We ran rev-vdW-DF2 on the band of the antisymmetric C-H stretch of CH3 bonded to C (2 modes per cell) at the reacting site after the step O-H* + (O)2Hf(NEtMe)2* → (O)3Hf(NEtMe)* + HNEtMe (earlier: Hf(NEtMe)4 binds at O-H and loses NEtMe as HNEtMe, then the grafted group loses NEtMe as HNEtMe to another O-H) on amorphous SiO$_2$ with 4.1 OH/nm² (1.5 nm² supercell) (remark: such values missed their lab check in r2SCAN+rVV10; one small patch, and a learned potential made the glass; the product may have lower forms) and found that its harmonic wavenumber (intensity-weighted mean) is 3017 cm-1.